r2SCAN+rVV10 gives the 121Sb Mössbauer resonance in orthorhombic Bi2 Sb1 Zr3 (Cmcm) a Sb IS vs. InSb of 1.69 mm/s, a quadrupolar coupling constant at the Sb nucleus of 0.68 mm/s, an electric field gradient (EFG) Vzz at antimony nuclei of -1.54 ×10²¹ V/m² and an asymmetry parameter of the electric field gradient at Sb of 0.60. r2SCAN+rVV10 predicts that LaMgBi2 (P4/nmm) has an electric field gradient (EFG) Vzz at lanthanum nuclei of -1.60 ×10²¹ V/m², an asymmetry parameter of the electric field gradient at La of 0.00, a La quadrupolar coupling constant CQ (absolute value) of 7.95 MHz, a highest La NQR frequency of 1.70 MHz, an electric field gradient (EFG) Vzz at magnesium nuclei of -0.13 ×10²¹ V/m² and an asymmetry parameter of the electric field gradient at Mg of 0.00.